DFT results

Crystal & System & Theory & Remark & Polarization switching barrier [meV per formula unit] \\
\hline
wurtzite ZnO & (0001) film at +1% biaxial strain, uniform polarization reversal through the layered hexagonal structure & DFT-LDA & not checked against measurements & 214.3 \\